DFT results

We ran HSE06 on Cu₂Al₂Te₃Se [C2, #5] and found that its density is 5.102 g/cm³, its mean distance to the nearest neighbour is 2.506 Å, its lattice constant a is 13.13 Å, its lattice constant b is 5.970 Å, its lattice constant c is 5.961 Å and its β of the conventional cell is 116.4 °.